orthorhombic In3GaPAs3 (Pmm2, No. 25)
functional: GGA-PBEsol
lowest optical phonon at the zone centre (negative if imaginary): 45.30 cm⁻¹

InGa3Se3S (P3m1), -1% biaxial strain in the (0001) plane
functional: PET-OMat-S+D3(BJ) (machine-learned potential)
lowest optical phonon at the zone centre (negative if imaginary): 19.41 cm⁻¹